DFT results

Mo (110)/La2SiO5 (100) by r²SCAN+rVV10 with HSE06 band edges → n-type barrier height 2.19 eV
NdOBr (001) (P4/nmm) with a ZrS (001) (P4/nmm) overlayer by r²SCAN+rVV10 with HSE06 band edges (remark: this method failed a lab check: a barrier's change between two metals on one substrate; 4f levels left out) → n-type barrier height 1.10 eV, p-type barrier height 4.40 eV
NiGe/ZnTe (001) interface by r²SCAN with HSE06 band edges (remark: this method failed a lab check: a barrier's change between two contacts on one III–V crystal; this method failed a lab check: a barrier's change between two nitrides or other such compounds on Si or Ge) → n-type barrier height 1.12 eV, p-type barrier height 0.84 eV
MoN/Ge (111) interface by r²SCAN with HSE06 band edges (remark: this method failed its lab check) → n-type barrier height 0.75 eV, p-type barrier height -0.10 eV
Ti(0001) on BaO-ended BaZrO3(001) (cubic perovskite structure) by r²SCAN+rVV10 with HSE06 band edges → n-type barrier height 0.41 eV
HfSi on Si(111), with segregated As by r²SCAN with HSE06 band edges (remark: this method failed its lab check) → n-type barrier height 0.11 eV, p-type barrier height 1.01 eV
Nb(110) on Y2SiO5(−111) (X2 oxyorthosilicate structure) by r²SCAN+rVV10 with HSE06 band edges → n-type barrier height 2.19 eV
GdB2/4H-SiC (0001) interface by r²SCAN with HSE06 band edges (remark: this method failed its lab check; 4f levels left out) → n-type barrier height 1.40 eV, p-type barrier height 1.74 eV
SrAs (10-10) (P-62m) with a HfN (100) (Fm-3m) overlayer by r²SCAN+rVV10 with HSE06 band edges (remark: this method failed a lab check: a barrier's change between two metals on one substrate) → n-type barrier height -0.12 eV, p-type barrier height 0.70 eV
HfS3 (001) (P21/m) with a NbPd3 (112) (I4/mmm) overlayer by r²SCAN+rVV10 with HSE06 band edges (remark: this method failed a lab check: a barrier's change between two metals on one substrate) → n-type barrier height 0.31 eV, p-type barrier height 1.62 eV
I4/mcm Ta2Ni(101) on F-43m BN(110) by r²SCAN+rVV10 with HSE06 band edges (remark: this method failed a lab check: a barrier's change between two metals on one substrate) → n-type barrier height 2.99 eV, p-type barrier height 2.80 eV
TiCr2/ZnO (0001) interface by r²SCAN with HSE06 band edges (remark: this method failed its lab check) → n-type barrier height -1.07 eV, p-type barrier height 3.57 eV